Calculations on CrGe4 (chromium germanide) (Im-3m, cubic) with GAM (remark: without LO-TO splitting) yield a maximum zone-center phonon frequency (no LO-TO splitting) of 310 cm^-1.
Calculations on AgAl3As2Te2 (P-4m2) (-1.6% biaxial strain in the (100) plane) with r2SCAN (remark: without LO-TO splitting) yield a maximum zone-center phonon frequency (no LO-TO splitting) of 382 cm^-1.
Calculations on Co2HfSi2 (cobalt hafnium silicide) (I4/mmm, tetragonal) ((110) in-plane biaxial strain of +2%, no out-of-plane cell relaxation) with r2SCAN (remark: without LO-TO splitting) yield a maximum zone-center phonon frequency (no LO-TO splitting) of 493 cm^-1.
With r2SCAN, we obtain for CdHg2ZnTe4 (cadmium mercury zinc telluride) (Pmm2, orthorhombic) (remark: without LO-TO splitting) a maximum zone-center phonon frequency (no LO-TO splitting) of 169 cm^-1.
With HSE06, we obtain for L12 AgCu3 (Pm-3m) (remark: without LO-TO splitting) a maximum zone-center phonon frequency (no LO-TO splitting) of 206 cm^-1.
With HSE06, we obtain for Cu5Ge (copper germanide) (R32, rhombohedral) ((0001) plane strained biaxially by +1.6%) (remark: without LO-TO splitting) a maximum zone-center phonon frequency (no LO-TO splitting) of 226 cm^-1.
Calculations on intermetallic PdGaSn (F-43m, cubic) with PET-OMAD-S (machine-learned potential) (remark: without LO-TO splitting) yield a maximum zone-center phonon frequency (no LO-TO splitting) of 166 cm^-1.
Calculations on GaAl3P3Sb (Pmm2, orthorhombic) with GFN1-xTB (tight binding) (remark: without LO-TO splitting) yield a maximum zone-center phonon frequency (no LO-TO splitting) of 414 cm^-1.
With MACE-MPA-0 (machine-learned potential), we obtain for CsKRb2Na4Te4 (I4mm, tetragonal) (remark: without LO-TO splitting) a maximum zone-center phonon frequency (no LO-TO splitting) of 177 cm^-1.
Calculations on MoTiSiGe3 (C2) (-1.5% biaxial strain in the (010) plane) with PBEsol (remark: without LO-TO splitting) yield a maximum zone-center phonon frequency (no LO-TO splitting) of 378 cm^-1.
With PBEsol, we obtain for Zr3Co4Ge4 (zirconium cobalt germanide) (Immm, orthorhombic) ((001) plane strained biaxially by -2.4%) (remark: without LO-TO splitting) a maximum zone-center phonon frequency (no LO-TO splitting) of 332 cm^-1.
With SevenNet-l3i5 (machine-learned potential), we obtain for MgCdPb2P4 (I-4) (remark: without LO-TO splitting) a maximum zone-center phonon frequency (no LO-TO splitting) of 296 cm^-1.